Simulation summary

Crystal & Space group & Theory & Volume per atom [Å³ per atom] \\
\hline
LiLa$_2$Th$_2$Te$_5$ & R$\bar{3}$m & r2SCAN+rVV10 & 31.6 \\
Sr$_2$Br$_3$Cl & Pn$\bar{3}$m & r2SCAN+rVV10 & 31.9 \\
FeCo$_2$Sn$_2$S$_2$ & C2/m & PBEsol & 14.9 \\
Na$_3$SiS$_3$F & R3m & r²SCAN & 20.0 \\